DFT results

crystal & system & method & remark & off-normal exit angle of the reflected Ar projectile [°] & scattering angle of reflected Ar relative to the incident direction [°] \\
\hline
amorphous SiO2 with 1.4 free OH per nm² & one impact of a neutral 25 eV Ar atom, incident along the normal, on a line that passes 1.52 Å from O 3.6 Å below the top and 1.12 Å from O 6.3 Å below the top, slab at 0 K & r2SCAN molecular dynamics & not checked against measurements; one trajectory, not a mean; a learned potential made the glass & 38 & 142 \\
fluorinated monoclinic HfO2(-111), with 18.3 F per nm² & one impact of a neutral 15 eV Ar atom, incident along the normal, aimed at a point 0.1 Å from the highest atom, which is F, on a line that passes 0.08 Å from F 1.8 Å above the top and 0.69 Å from Hf at the top, slab at 0 K & r2SCAN molecular dynamics & not checked against measurements; one trajectory, not a mean & 27 & 153 \\
(0001) face of graphite & one impact of a neutral 5 eV Ar atom, polar angle of incidence 60°, impact parameters of 1.38 Å and 1.31 Å with respect to two first-layer C atoms, surface temperature 0 K & r2SCAN molecular dynamics & not checked against measurements; one trajectory, not a mean & 68 & 52 \\
rearranged form of amorphous Si3N4 with NH2 and NH & one impact of a neutral 15 eV Ar atom, incident along the normal, aimed at a point 0.1 Å from the highest Si atom, on a line that passes 0.60 Å from H 0.7 Å above the top and 0.66 Å from N at the top, slab at 0 K & r2SCAN molecular dynamics & not checked against measurements; one trajectory, not a mean; a learned potential made the glass & 38 & 142 \\